{"compound": "trigonal BaB₁₂H₁₂", "space_group": "P31c", "system": "n-type carriers", "method": "r2SCAN + spin-orbit coupling", "300 K Seebeck coefficient when doped to 1e+21 carriers per cubic centimeter [μV/K]": -113}
{"compound": "tetragonal Zn₂SiO₄", "space_group": "I-42d", "system": "p-type carriers", "method": "HSE06 + spin-orbit coupling", "remark": "The holes are so heavy that they may hop rather than move in bands, which the calculation assumes", "300 K Seebeck coefficient when doped to 1e+18 carriers per cubic centimeter [μV/K]": 813, "300 K Seebeck coefficient when doped to 1e+19 carriers per cubic centimeter [μV/K]": 614, "300 K Seebeck coefficient when doped to 1e+20 carriers per cubic centimeter [μV/K]": 416, "300 K Seebeck coefficient when doped to 1e+21 carriers per cubic centimeter [μV/K]": 220}
{"compound": "4H-ZnS", "system": "p-type carriers", "method": "HSE06 + spin-orbit coupling", "300 K Seebeck coefficient when doped to 1e+18 carriers per cubic centimeter [μV/K]": 549, "300 K Seebeck coefficient when doped to 1e+19 carriers per cubic centimeter [μV/K]": 354, "300 K Seebeck coefficient when doped to 1e+20 carriers per cubic centimeter [μV/K]": 178, "300 K Seebeck coefficient when doped to 1e+21 carriers per cubic centimeter [μV/K]": 61}
{"compound": "monoclinic AgSc(SO₄)₂", "space_group": "C2/m", "system": "n-type carriers", "method": "HSE06 + spin-orbit coupling", "300 K Seebeck coefficient when doped to 1e+18 carriers per cubic centimeter [μV/K]": -657, "300 K Seebeck coefficient when doped to 1e+19 carriers per cubic centimeter [μV/K]": -459, "300 K Seebeck coefficient when doped to 1e+20 carriers per cubic centimeter [μV/K]": -266, "300 K Seebeck coefficient when doped to 1e+21 carriers per cubic centimeter [μV/K]": -108}
{"compound": "hexagonal Ba₃Ir(CN)₃", "space_group": "P6₃/m", "system": "n-type carriers", "method": "HSE06 + spin-orbit coupling", "300 K Seebeck coefficient when doped to 1e+21 carriers per cubic centimeter [μV/K]": -22}
{"compound": "orthorhombic HgCd₂O₃", "space_group": "Imm2", "system": "n-type carriers", "method": "HSE06 + spin-orbit coupling", "300 K Seebeck coefficient when doped to 1e+18 carriers per cubic centimeter [μV/K]": -178, "300 K Seebeck coefficient when doped to 1e+19 carriers per cubic centimeter [μV/K]": -63}
{"compound": "orthorhombic SnSiP₃", "space_group": "Pnma", "system": "p-type carriers", "method": "HSE06 + spin-orbit coupling", "300 K Seebeck coefficient when doped to 1e+18 carriers per cubic centimeter [μV/K]": 1, "300 K Seebeck coefficient when doped to 1e+19 carriers per cubic centimeter [μV/K]": 1, "300 K Seebeck coefficient when doped to 1e+21 carriers per cubic centimeter [μV/K]": -3}
{"compound": "rhombohedral KLi₆BiO₆", "space_group": "R-3m", "system": "p-type carriers", "method": "HSE06 + spin-orbit coupling", "300 K Seebeck coefficient when doped to 1e+18 carriers per cubic centimeter [μV/K]": 720, "300 K Seebeck coefficient when doped to 1e+19 carriers per cubic centimeter [μV/K]": 522, "300 K Seebeck coefficient when doped to 1e+20 carriers per cubic centimeter [μV/K]": 325, "300 K Seebeck coefficient when doped to 1e+21 carriers per cubic centimeter [μV/K]": 140}